crystal  space group  theory  volume [Å³/atom]
CsGaAsH  P3m1  r2SCAN+D3(BJ)  24.3
YTiSi  P4/nmm  BEEF-vdW  20.5
Pt₁₀PdAu intermetallic  C2/m  OFR2  15.2
Y₃Cd₂Ag intermetallic  P4/mmm  PET-MAD-S 1.6 (machine-learned potential)  25.3